Computed values

optB88-vdW run on Lu3In5 (Cmmm) finished: density of states N(E) averaged over approximately E_F ± 0.4 eV = 0.535 states/eV per atom
r2SCAN run on Nb1 O6 Ra2 V1 (No. 225), neutral oxygen vacancy (Vac_O), cell size N_atoms = 30 (remark: not the ground state) finished: density of states N(E) averaged over approximately E_F ± 0.4 eV = 0.165 states/eV per atom, spin polarisation in the vicinity of the Fermi level = 97.60 %, total magnetic moment per cell = 8 μB, max. atomic spin moment m_s = 1.863 μB
r2SCAN+SOC run on AuAg4In7 (Amm2), neutral B interstitial, 24-atom cell finished: density of states N(E) averaged over approximately E_F ± 0.4 eV = 0.331 states/eV per atom
HSE06+D3(BJ) run on S8 Sn3 Ta1 (No. 10), sulfur-site selenium (SeS) (site 1 of 4), 1/16 substitution finished: density of states N(E) averaged over approximately E_F ± 0.4 eV = 0.144 states/eV per atom
BEEF-vdW run on Ca2 Rh1 Zn3 (No. 194) finished: density of states N(E) averaged over approximately E_F ± 0.4 eV = 0.516 states/eV per atom
HISS run on Cu1 La1 Pd1 Sb2 (No. 67) finished: density of states N(E) averaged over approximately E_F ± 0.4 eV = 0.285 states/eV per atom
r2SCAN+rVV10 run on Ni8Au (I4/mmm) finished: density of states N(E) averaged over approximately E_F ± 0.4 eV = 1.175 states/eV per atom, spin polarisation in the vicinity of the Fermi level = -75.05 %, max. atomic spin moment m_s = 0.808 μB
optB88-vdW run on CaMgCu (P21/c), In substituting for Mg, 1 in 8 finished: density of states N(E) averaged over approximately E_F ± 0.4 eV = 0.560 states/eV per atom